First-principles data

| crystal | symmetry | method | remark | energy of mixing from Sb4Se3Te3 and Sb4Se3S3 in the P2/m structure [meV/atom] |
|---|---|---|---|---|
| Sb4Se3Te2S | Pm, No. 6 | PBE+D3 | doubtful: it includes the strain energy of another functional's geometry | 6.295 |
| Sb4Se3TeS2 | Pm | HSE06 | doubtful: it includes the strain energy of another functional's geometry | -10.42 |